Simulation summary

## Ti at the Σ11 (113)[1-10] symmetric tilt grain boundary in fcc Rh, substituting for Rh, 8.35 solute atoms per nm²
r²SCAN results
shortest Ti-Rh distance: 2.47 Å
shortest Ti-Ti distance: 2.69 Å
Bader charge of the Ti solute: 1.39 e
expansion normal to the boundary, relative to the clean one: 0.00 Å